DFT results

one-shot HSE06 on r2SCAN+rVV10 orbitals and geometries gives a self-supporting (101)-cut sheet of tetragonal anatase (I41/amd) TiO₂ made up of 6 layers of cations (unpassivated slab, 2×1 in-plane supercell, 1 Ce in place of Ti per 39 Å², dopants in the second cation plane) (remark: the same calculation in r2SCAN+rVV10 missed its lab check) a segregation energy from the film's middle (negative if favorable) of -0.083 eV per Ce.